Calculated properties

- an uncharged 180° domain wall in a CuInP2S6-type monolayer of CuInP2Se6, at +2% biaxial strain, started between two rows of mobile ions, two walls per 4 cells: r²SCAN+rVV10 (remark: not checked against measurements; the wall may be at a saddle, and functionals differ widely) wall energy (negative if stripes are preferred) -7.56 meV/Å, wall width (from the steepest gradient between rows) 5.7 Å, peak polar displacement between the walls as a share of the uniform layer's 1.02
- an uncharged 180° domain wall in an NbOI2-type monolayer of TiOBr2, started between two chains, two walls per 4 cells: DFT-PBEsol (remark: not checked against measurements; the wall may be at a saddle, and functionals differ widely) wall energy (negative if stripes are preferred) 0.50 meV/Å, wall width (from the steepest gradient between rows) 3.6 Å, peak polar displacement between the walls as a share of the uniform layer's 1